Simulation summary

Q: What does HISS give for V_O near the a-HfO2/a-In2O3 interface (d = 0.5 Å from interface 2 into a-In2O3, first shell 1 Hf / 2 In) (remark: one site in one model; one charge is only metastable; the glass itself may hold the carrier; the same calculation in HSE06 missed its lab check)?
A: The thermodynamic transition level ε(+1/0) relative to the valence band maximum of amorphous In2O3 is 3.01 eV.